According to transition-state theory on rev-vdW-DF2//r2SCAN+rVV10, the reaction Hf(MeCp)2Me2 → Hf(MeCp)Me2* + MeCp* (Hf(MeCp)2Me2 = dimethylbis(methylcyclopentadienyl)hafnium) at a full inhibitor layer of aniline (bound by aniline → C6H6N* + ½ H2; 1.9 per nm²) on bare ruthenium(0001) (supercell area 1.57 nm², p$_{gas}$ = 10 Pa) (remark: not checked against measurements; from a constrained structure, not a true saddle; other bonds change too; with estimated vibrations) has a log10 of the rate constant of the reaction from the adsorbed state in s⁻¹ (250 °C) of 0.8.
At the transition-state theory on optB88-vdW//r2SCAN+rVV10 level, the reaction [C6H5N]H* + HfCl4 → [C6H5N]HfCl3* + HCl at a full inhibitor layer of aniline (bound by aniline + NH2* → C6H6N* + NH3; 3.8 per nm²), less one molecule per cell, on (001)-oriented monoclinic HfO$_2$ with an aminated surface of 3.8 NH$_2$ bridges and 3.8 OH bridges per nm² (supercell area 1.06 nm², p$_{gas}$ = 10 Pa) (remark: not checked against measurements; from a constrained structure, not a true saddle; the slab has a lower form; the true top may be higher; with estimated vibrations) shows a log10 of the rate constant of the reaction from the adsorbed state in s⁻¹ (250 °C) of 0.8.
At the transition-state theory on rev-vdW-DF2//r2SCAN+rVV10 level, the reaction [C5H7O2]* + MoCp2H2 → H* + [C5H7O2]MoH(C5H5)2* (MoCp2H2 = bis(cyclopentadienyl)dihydridomolybdenum) at a full inhibitor layer of acetylacetone (enol) (bound by Hacac → C5H7O2* + ½ H2; 2.7 per nm²) on bare W(110) (1.48 nm² cell, gas at 10 Pa) (remark: not checked against measurements; from a constrained structure, not a true saddle; with estimated vibrations) shows a log10 of the rate constant of the reaction from the adsorbed state in s⁻¹ (250 °C) of -40.3.
At the transition-state theory on optB88-vdW//r2SCAN+rVV10 level, the reaction Ru(cymene)(chd) → Ru(cymene)* + chd* (Ru(cymene)(chd) = (1,3-cyclohexadiene)(p-cymene)ruthenium) at a full inhibitor layer of butanethiol (bound by BuSH → C4H9S* + ½ H2; 5.6 per nm²) on clean (100) surface of TiN (supercell area 1.78 nm², p$_{gas}$ = 10 Pa) (remark: not checked against measurements; a structure isn't fully relaxed; a surface atom is drawn up, over an unknown barrier; from a constrained structure, not a true saddle; its electronic state is in doubt; the inhibitors move aside, over an unknown barrier; the reference layer relaxed to a lower form; the top may be a constrained point on the way into the layer; with estimated vibrations) shows a log10 of the rate constant of the reaction from the adsorbed state in s⁻¹ (250 °C) of -73.3.
According to transition-state theory on optB88-vdW//r2SCAN+rVV10, the reaction Ru(chd)(CO)2* + H2 → RuH(CO)2(chd·H)* on amorphous MoO3 with 4.1 OH per nm² (a model of molybdenum's native oxide), carrying the product of Ru(chd)(CO)3 → Ru(chd)(CO)2* + CO (1.46 nm² cell, gas at 10 Pa) (remark: not checked against measurements; its electronic state is in doubt; one patch of a glass that a learned potential made; the precursor's own reaction is doubtful; with estimated vibrations) has a log10 of the rate constant of the reaction from the adsorbed state in s⁻¹ (250 °C) of 4.8.
According to transition-state theory on rev-vdW-DF2//r2SCAN+rVV10, the reaction [C4H9S]* + MoO2Br2 → Br* + [C4H9S]MoO2Br* at a full inhibitor layer of butanethiol (bound by BuSH → C4H9S* + ½ H2; 5.9 per nm²) on bare molybdenum(110) (supercell area 1.54 nm², p$_{gas}$ = 10 Pa) (remark: not checked against measurements; from a constrained structure, not a true saddle; the adsorbed precursor is ionized, so this holds only at about one per cell; the top may be a constrained point on the way into the layer; with estimated vibrations) has a log10 of the rate constant of the reaction from the adsorbed state in s⁻¹ (400 °C) of -4.0.
According to transition-state theory on optB88-vdW//r2SCAN+rVV10, the reaction Ge-H* + MoOCl4 → Ge-MoOCl3* + HCl on H-terminated Ge(100)-(2×1), one H per surface dimer atom (supercell area 1.28 nm², p$_{gas}$ = 10 Pa) (remark: r2SCAN+rVV10 missed its lab check on sticking probabilities; an electron probably moves on adsorption; the path was followed in a higher electronic state; with estimated vibrations) has a log10 of the rate constant of the reaction from the adsorbed state in s⁻¹ (250 °C) of 2.7.
At the transition-state theory on rev-vdW-DF2//r2SCAN+rVV10 level, the reaction SiH3(NSi2H6) → SiH3* + NSi2H6* at a full inhibitor layer of aniline (bound by aniline → C6H6N* + ½ H2; 5.4 per nm²), less one molecule per cell, on bare Cu(111) (1.48 nm² cell, gas at 10 Pa) (remark: not checked against measurements; the inhibitors move aside, over an unknown barrier; with estimated vibrations) shows a log10 of the rate constant of the reaction from the adsorbed state in s⁻¹ (250 °C) of -2.0.
According to transition-state theory on optB88-vdW//r2SCAN+rVV10, the reaction RuCpEt(CO)2 → Ru(C5H5)Et(CO)* + CO (RuCpEt(CO)2 = dicarbonyl(cyclopentadienyl)(ethyl)ruthenium) on wurtzite CoO(0001) with 5.7 bridging OH per nm² (a model of cobalt's native oxide) (1.40 nm² cell, gas at 10 Pa) (remark: r2SCAN+rVV10 missed its lab check on sticking probabilities; a higher saddle may lie on the way; this method nearly closes the oxide's gap; with estimated vibrations) has a log10 of the rate constant of the reaction from the adsorbed state in s⁻¹ (250 °C) of -2.2.
According to transition-state theory on r2SCAN+rVV10, the reaction O-H* + AlMe2(OiPr) → O-AlMe2* + iPrOH (AlMe2(OiPr) = isopropoxodimethylaluminium) at a full inhibitor layer of aniline (bound by aniline + OH* → C6H6N* + H2O; 4.5 per nm²), less one molecule per cell, on amorphous Al$_2$O$_3$ with 7.2 OH/nm² (supercell area 1.11 nm², p$_{gas}$ = 10 Pa) (remark: not checked against measurements; from a constrained structure, not a true saddle; one patch of a glass that a learned potential made; the slab has a lower form; the top may be a constrained point on the way into the layer; with estimated vibrations) has a log10 of the rate constant of the reaction from the adsorbed state in s⁻¹ (250 °C) of 1.6.
According to transition-state theory on ωB97M-V//r2SCAN+rVV10, the reaction O-H* + HfCl4 → O-HfCl3* + HCl at a full inhibitor layer of (dimethylamino)trimethylsilane (bound by SiMe3(NMe2) + H* → SiC3H9* + C2H7N; 2.8 per nm²) on hydroxylated (0001) surface of wurtzite ZnO with 5.6 bridging OH groups per nm² (supercell area 1.44 nm², p$_{gas}$ = 10 Pa) (remark: not checked against measurements; a surface atom is drawn up, over an unknown barrier; from a constrained structure, not a true saddle; other bonds change too; the polar slab has an unscreened field; the top may be a constrained point on the way into the layer; with estimated vibrations) has a log10 of the rate constant of the reaction from the adsorbed state in s⁻¹ (250 °C) of 7.3.
According to transition-state theory on optB88-vdW//r2SCAN+rVV10, the reaction O-H* + Mo(MeCp)(CO)2(NO) → O-Mo(CO)2(NO)* + MeCpH (Mo(MeCp)(CO)2(NO) = dicarbonyl(methylcyclopentadienyl)(nitrosyl)molybdenum) at a full inhibitor layer of (dimethylamino)trimethylsilane (bound by SiMe3(NMe2) + H* → SiC3H9* + C2H7N; 2.8 per nm²) on amorphous SiO$_2$ with 4.1 OH/nm² (supercell area 1.45 nm², p$_{gas}$ = 10 Pa) (remark: not checked against measurements; a higher saddle may lie on the way; a structure isn't fully relaxed; from a constrained structure, not a true saddle; one patch of a glass that a learned potential made; the slab has a lower form; with estimated vibrations) has a log10 of the rate constant of the reaction from the adsorbed state in s⁻¹ (250 °C) of -21.5.